DFT results

We ran HSE06 on the point defect H(i) in zincblende SiC and found that its transition level above valence band (+1/-1) is 1.75 eV and its transition level below conduction band (+1/-1) is 0.47 eV.
When the point defect Cl(N) in anosovite-type Ta3N5 (site 8f (3 × Ta, mean bond length 2.01 Å)) is calculated with DD-RSH-CAM + a hydrogenic model with r²SCAN's band mass, the transition level above valence band (+2/+1) is 2.29 eV, the transition level below conduction band (+2/+1) is 0.01 eV, the transition level above valence band (+1/0) is 2.30 eV and the transition level below conduction band (+1/0) is 0.00 eV.
When Zn(Si)–B(Si) in diamond cubic Si (lowest formation energy configuration for each q) is calculated with r²SCAN (remark: the spin is unsure), the transition level above valence band (0/-1) is 0.10 eV, the pressure coefficient of the transition level's height above the valence band (0/-1) is 2 meV/GPa and the pressure coefficient of the transition level's depth below the conduction band (0/-1) is -20 meV/GPa.
We ran r²SCAN with HSE06 band edges on interstitial Ar in cubic Y2O3 (space group Ia-3) (remark: the carriers may be the host's own; a lower state may be missing; the guest may have taken a host atom's site; the host's gap may be too narrow; the carriers probably lie mostly on the host's atoms) and found that its transition level above valence band (+2/0) is 0.93 eV and its transition level below conduction band (+2/0) is 4.72 eV.
We ran HSEsol on S on O's site in monoclinic ZrO2 (space group P21/c) (in its lowest form at each charge) (remark: not checked against measurements) and found that its transition level above valence band (+2/0) is 2.17 eV, its pressure coefficient of the transition level's height above the valence band (+2/0) is -12 meV/GPa and its pressure coefficient of the transition level's depth below the conduction band (+2/0) is 18 meV/GPa.
We ran r²SCAN with HSE06 band edges on Li on Si's site in beta-Si3N4 (space group P63/m) (remark: the host's gap may be too narrow) and found that its transition level above valence band (0/-1) is 1.00 eV, its transition level below conduction band (0/-1) is 4.77 eV, its transition level above valence band (-1/-2) is 1.71 eV and its transition level below conduction band (-1/-2) is 4.06 eV.
When Mo on In's site in bixbyite In2O3 (space group Ia-3) (on the In site with 6 O neighbours at a mean 2.19 Å, net spin 1 μB at charge +2 and 2 μB at charge +1, in a metastable form at charge +2) is calculated with DD-r²SCAN, the transition level above valence band (+2/+1) is 2.45 eV and the transition level below conduction band (+2/+1) is 1.07 eV.
We ran DD-RSH-CAM on the point defect Re(Al) in corundum (Al2O3) (remark: spin-orbit coupling matters here, and is left out; less sure for a partly filled d or f shell; the carriers may be the host's own; a charge may not be stable; the host's gap may be too wide) and found that its transition level above valence band (+4/+3) is 1.34 eV and its transition level below conduction band (+4/+3) is 8.64 eV.